First-principles data

TiBa2S4 (space group Pnma, orthorhombic) by r2SCAN with spin–orbit coupling => valence spin splitting 0.00 meV, valence spin splitting coefficient α 0.00 eV Å, conduction spin splitting 0.00 meV, conduction spin splitting coefficient α 0.00 eV Å
Yb2CdO6S (space group P-1, triclinic) by r²SCAN => states at the Fermi level per eV per atom of its element (Yb 5d) 0.039, states at the Fermi level per eV per atom of its element (Yb 4f) 4.15, states at the Fermi level per eV per atom of its element (Cd 4d) 0.003, states at the Fermi level per eV per atom of its element (S 3p) 0.006, states at the Fermi level per eV per atom of its element (O 2p) 0.044
Pt2YSi (space group Pnma, orthorhombic) by r²SCAN => elastic constant (C44) 49.2 GPa, elastic constant (C55) 77.3 GPa, elastic constant (C66) 27.0 GPa
MgNi2O4 (space group Cm) by r2SCAN+U => electrons per atom (filled shells, Ni 3d) 8.0, band centre from the Fermi level (filled shells, Ni 3d) -3.84 eV, electrons per atom (filled shells, O 2p) 5.1, band centre from the Fermi level (filled shells, O 2p) -3.65 eV
Zn3Pt4La2Ge (space group P-4m2, tetragonal) by r²SCAN => interband ε2 (3 eV) 11, interband ε2 (5 eV) 6.7
DyZnTl (space group P63/mmc) by r²SCAN => energy of formation -0.40 eV per atom
InNiPr (space group P-62m, hexagonal) by r²SCAN => nearest neighbours (Ni–In) 2.71 Å, nearest neighbours (Pr–Ni) 3.02 Å
AgCuPdMg3Y3 (space group P-6, hexagonal) by r²SCAN => shear modulus 21.7 GPa, Young's modulus 58.6 GPa, Poisson ratio 0.35, density 5.14 g/cm³, hydrostatic bulk modulus 65.5 GPa, universal anisotropy index 1.4
In2CuSe3S (space group P1, triclinic) by r2SCAN+rVV10 => width of hyperbolic range 0.00 eV, mean interband ε2 from 800 to 2500 nm 4.8
Ca2FeB2O6 (space group P-1, triclinic) by HSE06 => calculated least direct gap 3.92 eV
Cu2EuLiF8 (space group I422, tetragonal) by r2SCAN+U => energy above hull 32 meV/atom, density 5.07 g/cm³
NpLiSbS4 (space group Imma, orthorhombic) by r2SCAN+rVV10 => volume 24.8 Å³ per atom
RhAlBiO6 (space group P-31c, trigonal) by r²SCAN => bulk over shear modulus 1.59, longitudinal sound speed 6.16 km/s, transverse sound speed 3.60 km/s, mean sound speed 4.00 km/s, Debye temperature 535 K, minimum lattice thermal conductivity 1.5 W/(m K)
Bi3Mg7N2 (space group Cmmm, orthorhombic) by r2SCAN+rVV10 => mean Bader basin volume (Mg) 6.4 Å³, mean Bader basin volume (Bi) 48.8 Å³, mean Bader basin volume (N) 20.8 Å³
AuMgLaP2 (space group P3m1, trigonal) by r²SCAN => mean Bader charge (La) 1.69 e, mean Bader charge (Mg) 1.64 e, mean Bader charge (Au) -0.46 e, mean Bader charge (P) -1.44 e
SrCl2O4 (space group Ccce, orthorhombic) by r2SCAN+rVV10 => energy of formation -1.02 eV per atom
NdNiGa4 (space group Cmcm) by r²SCAN (remark: metallic, and in good metals electrons carry most of the heat) => bulk over shear modulus 1.76, longitudinal sound speed 4.60 km/s, transverse sound speed 2.61 km/s, mean sound speed 2.90 km/s, Debye temperature 333 K, minimum lattice thermal conductivity 0.81 W/(m K)
Al3Nb4Zr2C3 (space group C2/c, monoclinic) by r²SCAN => resistivity times mean free path along worst axis 41.4 ×10⁻¹⁶ Ω m²
RhTlO2 (space group P21/m, monoclinic) by r2SCAN+rVV10 => calculated least direct gap with spin-orbit coupling 0.46 eV
C2H12FFeN6O8S2 (space group C2/c, monoclinic) by r2SCAN+rVV10 => field gradient Vzz (Fe) 3.40 ×10²¹ V/m², field gradient's asymmetry (Fe) 0.59, field gradient Vzz (C) 2.79 ×10²¹ V/m², field gradient's asymmetry (C) 0.06, field gradient Vzz (S) 2.81 ×10²¹ V/m², field gradient's asymmetry (S) 0.99
TiS2Cl2 (space group C2/m, monoclinic) by r2SCAN+rVV10 => energy above hull 9 meV/atom, cohesive energy 4.14 eV/atom, density 2.86 g/cm³
Y2Ni3CuAs4 (space group P-4m2) by r²SCAN => band centre from the Fermi level (filled shells, As 4s) -12.14 eV, electrons per atom (filled shells, As 4p) 3.8, band centre from the Fermi level (filled shells, As 4p) -4.61 eV
Zn5Pt6Co (space group Immm, orthorhombic) by r²SCAN => states at Fermi level with spin-orbit coupling 0.30 per eV per atom, cohesive energy with spin-orbit coupling 4.08 eV/atom
C10H24CdCl2N4S2 (space group P-1) by r2SCAN+rVV10 => elastic constant (C24) 2.9 GPa, elastic constant (C25) 0.9 GPa, elastic constant (C26) -1.4 GPa, elastic constant (C34) 0.4 GPa, elastic constant (C35) 0.2 GPa, elastic constant (C36) 0.7 GPa